Simulation summary

Within r²SCAN+rVV10, a (010) slab of La3AgO [Cmcm, No. 63] is found to have an E_vac − EF of 2.89 eV.
Within r²SCAN+rVV10, the (131) surface of YCoGa2 [Cmmm] is found to have an E_vac − EF of 4.09 eV.
A (112) slab of La2Ni4ZnSi3 [P-4m2, No. 115] (no spin) was studied in r²SCAN, where its E_vac − EF equals 3.50 eV.
Within r²SCAN, a (01-11) slab of Ir2Ag [P-3m1, No. 164] is found to have an E_vac − EF of 5.11 eV.
Within r²SCAN, a (510) slab of Co7Al3 [C2/m, No. 12] is found to have an E_vac − EF of 4.90 eV.
Within r²SCAN, a (111) slab of LaIr2Ge2 [P4/nmm, No. 129] is found to have an E_vac − EF of 4.06 eV.
Within r²SCAN, the (331) surface of Ru2FeSn [Fm-3m] is found to have an E_vac − EF of 4.36 eV.
Within r²SCAN, a (130) slab of ZnZr6N4 [Cmcm, No. 63] is found to have an E_vac − EF of 3.19 eV.
Within r²SCAN, a (001) slab of MgGaAl [Pnma, No. 62] is found to have an E_vac − EF of 3.91 eV.
A (210) slab of ScPtAl [Pnma, No. 62] was studied in r²SCAN, where its E_vac − EF equals 3.98 eV.
Within r²SCAN, a (131) slab of Ti2CuSi4 [Cmcm, No. 63] is found to have an E_vac − EF of 4.49 eV.
The (01-15) surface of Ti4C3O [R-3m] was studied in r²SCAN, where its E_vac − EF equals 3.70 eV.
Within r²SCAN, a (111) slab of Th2Cu2Sn [Cmmm, No. 65] is found to have an E_vac − EF of 3.57 eV.
Within r²SCAN, a (210) slab of CaZn11 [I41/amd, No. 141] is found to have an E_vac − EF of 4.06 eV.
A (10-12) slab of TiMoN2 [P63/mmc, No. 194] was studied in r²SCAN, where its E_vac − EF equals 4.18 eV.
Within r²SCAN, the (10-12) surface of Ta2SnC [P63/mmc] is found to have an E_vac − EF of 3.86 eV.